We ran r2SCAN with HSE06 band edges on Li_Sr in BaSr₂MgSi₂O₈ in P3̄m1 (remark: further charges may be stable) and found that its number of unpaired electrons (q = 0) is 1 and its number of unpaired electrons (q = -1) is 0.00.

We ran r2SCAN on the Zr_Hf–Va_Hf complex in ferroelectric orthorhombic HfO₂ (remark: the host may rearrange around Zr_Hf–v_Hf(-1); Zr_Hf–v_Hf can rearrange into a lower defect; the host may rearrange around v_Hf(-1); v_Hf can rearrange into a lower defect) and found that its association energy (energy cost of separating the pair) for Zr_Hf⁰ + Va_Hf¹⁻ → (Zr_Hf-Va_Hf)¹⁻ is 0.04 eV.

When ordered AgGa₀.₅Al₀.₅Se₂(102) in I4̄ (outermost layer Se, subsurface Ag₂GaAlSe₂, from the bulk band edges) is calculated with r2SCAN+rVV10, the ionisation energy is 5.85 eV.

When ZnScInSe₃(010) in Cmcm (outermost layer a half layer of In, subsurface 2 Se) is calculated with r2SCAN+rVV10, the specific surface energy is 0.26 J m⁻².

When Sr₂ZnO₃(001) in Pnma (outermost layer Sr, subsurface O, from the bulk band edges) is calculated with HSE06, the ionisation energy is 4.43 eV.

When the Ti_Al–Zn_Al complex in wurtzite AlN in P6₃mc is calculated with HSE06, the spin magnetic moment in the +1 charge state is 1 μ_B, the spin magnetic moment in the 0 charge state is 0 μ_B and the spin magnetic moment in the -1 charge state is 1 μ_B.

We ran r2SCAN with HSE06 band edges on Oᵢ in inverse spinel Mg₂SnO₄ in Imma (remark: further charges may be stable) and found that its number of unpaired electrons (q = +1) is 1, its number of unpaired electrons (q = 0) is 0.00, its number of unpaired electrons (q = -1) is 1 and its number of unpaired electrons (q = -2) is 0.00.

We ran r2SCAN on the (101) surface of La2NiAl4Ge2 in I4/mmm (ending in Al over Ge) and found that its mean tensile surface stress (τ_11 + τ_22)/2 is 1.5 N/m.

When the F_O–Hᵢ complex in rutile GeO₂ in P4₂/mnm is calculated with r2SCAN (remark: at or just beyond a band edge in HSE06), the trap level E_t − E_v (2+/0) is 2.88 eV.

When the (100) surface of EuRh2 in Fd-3m (ending in half a plane of Rh over Eu) is calculated with r2SCAN, the specific surface energy is 1.63 J m⁻².

We ran r2SCAN on the (-211) surface of Ni5Pt6 in P1 (ending in Ni5Pt6 over Ni5Pt6) and found that its surface energy γ̄ (mean of top and bottom surfaces) is 1.76 J m⁻² and its average isotropic surface stress (positive = tensile) is 3.2 N/m.

When La₅Al₄Br₄(001) in I4/mcm (outermost layer a half layer of Br, subsurface Br) is calculated with r2SCAN+rVV10, the outward shift δz of outer Br atoms with respect to mid-slab is -0.25 Å.

When the (010) surface of Zn(NO3)2·2H2O in P21/c (ending in O over O, N, H, half a plane of O, H and Zn, from the bulk band edges) is calculated with HSE06, the ionisation energy is 8.52 eV.

We ran HSE06 on Al on Zr's site next to a vacancy of O in monoclinic ZrO2 in P21/c and found that its spin magnetic moment in the +2 charge state is 1 μ_B, its spin magnetic moment in the +1 charge state is 0 μ_B, its spin magnetic moment in the 0 charge state is 1 μ_B and its spin magnetic moment in the -1 charge state is 0 μ_B.

When N_O in Ba₂OTe in P4/nmm (at the allowed chemical potentials that minimize its formation energy) is calculated with r2SCAN+rVV10 with HSE06 band edges, the formation energy (E_F = E_g/2) is 1.31 eV.

We ran r2SCAN on Ba₃CrS₅(112̄2) in P6₃/mcm (outermost layer BaS₂, subsurface 2 Ba) and found that its mean tensile surface stress (τ_11 + τ_22)/2 is 0.4 N/m.

When In hopping between interstitial positions in 3C-SiC (+3 charge state) is calculated with r2SCAN, the energy barrier for three-dimensional migration is 3.60 eV.

When the In_Ga–O_As complex in zinc blende GaAs in F4̄3m is calculated with r2SCAN, the trap level E_t − E_v (1+/1−) is 0.61 eV.

When a substitutionally disordered alloy of V₀.₅Ti₀.₅Au₄ in I4/m is calculated with r2SCAN, the V/N is 17.0 Å3/atom.

When the C_Al–F_O complex in α-Al₂O₃ is calculated with r2SCAN (remark: C_Al–F_O(-3) has rearranged away from the named sites; C_Al–F_O(-4) can rearrange into a lower defect; C_Al–F_O(-4) has rearranged away from the named sites; C_Al–F_O(-4) may not be converged; C_Al–F_O can rearrange into a lower defect), the trap level E_t − E_v (3−/4−) is 5.90 eV.

We ran r2SCAN on CaFePN(100) in P4/nmm (outermost layer CaFePN, subsurface CaFePN) and found that its WF is 3.34 eV.

When the (101) surface of Mg7Zr in I4/mmm (ending in half a plane of Mg over Mg, Mg, Mg and Zr) is calculated with r2SCAN, the WF is 3.70 eV.

We ran r2SCAN on Ti₈S₃(001) in C2/m (outermost layer S, subsurface Ti) and found that its WF is 3.49 eV.

When Tbᵢ in TbHo₃S₆ in P2₁/m (at the allowed chemical potentials that minimize its formation energy) is calculated with r2SCAN with HSE06 band edges (remark: further charges may be stable), the formation energy (E_F = E_g/2) is -0.34 eV.